First-principles data

MgMnRh4Ga2 (P4/mmm, No. 123) by r2SCAN -> 3d orbital population per Mn atom (occupied states) 5.5, DOS-weighted average of E − EF over occupied Mn 3d states -2.87 eV, 4d orbital population per Rh atom (occupied states) 8.5, DOS-weighted average of E − EF over occupied Rh 4d states -2.55 eV, 4s orbital population per Ga atom (occupied states) 1.2, DOS-weighted average of E − EF over occupied Ga 4s states -7.28 eV
RbEuBr3 (I4/mcm, No. 140) by r2SCAN+rVV10 -> 4p orbital population per Rb atom (occupied states) 6.0, Rb 4p-band center vs. VBM (occupied states) -13.00 eV, 5d orbital population per Eu atom (occupied states) 1.3, 4f orbital population per Eu atom (occupied states) 7.0, Eu 4f-band center vs. VBM (occupied states) -0.11 eV, 4p orbital population per Br atom (occupied states) 5.5
SrP3 (C2/m, No. 12) by r2SCAN -> 3p orbital population per P atom (occupied states) 3.7, DOS-weighted average of E − EF over occupied P 3p states -4.25 eV
La2NiMnO6 (Fm-3m, No. 225) by r2SCAN+U -> 3d orbital population per Mn atom (occupied states) 4.8, Mn 3d-band center vs. VBM (occupied states) -4.32 eV, 2p orbital population per O atom (occupied states) 4.9, O 2p-band center vs. VBM (occupied states) -3.08 eV
C18H12Lu2O14 (P-1) by r2SCAN+rVV10 -> 5d orbital population per Lu atom (occupied states) 1.2, Lu 5d-band center vs. VBM (occupied states) -4.19 eV, 4f orbital population per Lu atom (occupied states) 14, Lu 4f-band center vs. VBM (occupied states) -1.99 eV, 1s orbital population per H atom (occupied states) 0.6, H 1s-band center vs. VBM (occupied states) -5.63 eV
CaScPd2Al4 (Amm2, No. 38) by r2SCAN -> 3d orbital population per Sc atom (occupied states) 1.7, DOS-weighted average of E − EF over occupied Sc 3d states -1.86 eV, 4d orbital population per Pd atom (occupied states) 9.3, DOS-weighted average of E − EF over occupied Pd 4d states -4.01 eV, 3p orbital population per Al atom (occupied states) 2.4, DOS-weighted average of E − EF over occupied Al 3p states -2.83 eV
BaSrGaGeN (P21/m, No. 11) by r2SCAN+rVV10 -> 5p orbital population per Ba atom (occupied states) 5.9, Ba 5p-band center vs. VBM (occupied states) -13.24 eV, 4s orbital population per Ga atom (occupied states) 1.1, Ga 4s-band center vs. VBM (occupied states) -6.90 eV, 4p orbital population per Ga atom (occupied states) 1.8, Ga 4p-band center vs. VBM (occupied states) -3.30 eV
Ta6Nb5Sb (Immm, No. 71) by r2SCAN -> 5p orbital population per Sb atom (occupied states) 3.4, DOS-weighted average of E − EF over occupied Sb 5p states -4.46 eV
La2Pt4Al3Sn (P-4m2, No. 115) by r2SCAN -> 5d orbital population per La atom (occupied states) 2.0, DOS-weighted average of E − EF over occupied La 5d states -2.70 eV, 4f orbital population per La atom (occupied states) 0.2, DOS-weighted average of E − EF over occupied La 4f states -2.12 eV, 5d orbital population per Pt atom (occupied states) 9.0, DOS-weighted average of E − EF over occupied Pt 5d states -3.72 eV
GdLuCu2Ge2 (P3m1, No. 156) by r2SCAN -> 4f orbital population per Lu atom (occupied states) 14, DOS-weighted average of E − EF over occupied Lu 4f states -5.26 eV, 3d orbital population per Cu atom (occupied states) 9.7, DOS-weighted average of E − EF over occupied Cu 3d states -3.62 eV, 4s orbital population per Ge atom (occupied states) 1.3, DOS-weighted average of E − EF over occupied Ge 4s states -9.17 eV
LiPrPtSn (F-43m, No. 216) by r2SCAN -> 5d orbital population per Pr atom (occupied states) 2.6, Pr 5d-band center vs. VBM (occupied states) -2.17 eV, 5d orbital population per Pt atom (occupied states) 9.0, Pt 5d-band center vs. VBM (occupied states) -3.04 eV, 5s orbital population per Sn atom (occupied states) 1.4, Sn 5s-band center vs. VBM (occupied states) -7.50 eV
TiV (P21/m) by r2SCAN -> 3d orbital population per Ti atom (occupied states) 3.0, DOS-weighted average of E − EF over occupied Ti 3d states -1.31 eV, 3d orbital population per V atom (occupied states) 3.9, DOS-weighted average of E − EF over occupied V 3d states -1.56 eV
Ni7Sn2SiP2 (I4/mmm, No. 139) by r2SCAN -> 3d orbital population per Ni atom (occupied states) 8.9, DOS-weighted average of E − EF over occupied Ni 3d states -2.36 eV, 5s orbital population per Sn atom (occupied states) 1.6, DOS-weighted average of E − EF over occupied Sn 5s states -7.24 eV, 5p orbital population per Sn atom (occupied states) 2.6, DOS-weighted average of E − EF over occupied Sn 5p states -3.45 eV
LiBa2GaO4 (P21/m, No. 11) by r2SCAN -> 5p orbital population per Ba atom (occupied states) 5.9, Ba 5p-band center vs. VBM (occupied states) -10.66 eV, 4s orbital population per Ga atom (occupied states) 0.5, Ga 4s-band center vs. VBM (occupied states) -4.73 eV, 4p orbital population per Ga atom (occupied states) 0.8, Ga 4p-band center vs. VBM (occupied states) -2.49 eV
Sn7Cl2F12 (P-6) by r2SCAN -> 5s orbital population per Sn atom (occupied states) 1.8, Sn 5s-band center vs. VBM (occupied states) -3.73 eV, 5p orbital population per Sn atom (occupied states) 0.8, Sn 5p-band center vs. VBM (occupied states) -4.14 eV, 3p orbital population per Cl atom (occupied states) 5.5, Cl 3p-band center vs. VBM (occupied states) -2.02 eV
Zr4SnN2S (P-6m2) by r2SCAN -> 4d orbital population per Zr atom (occupied states) 2.8, DOS-weighted average of E − EF over occupied Zr 4d states -3.35 eV, 5s orbital population per Sn atom (occupied states) 1.4, DOS-weighted average of E − EF over occupied Sn 5s states -7.94 eV, 5p orbital population per Sn atom (occupied states) 2.8, DOS-weighted average of E − EF over occupied Sn 5p states -3.29 eV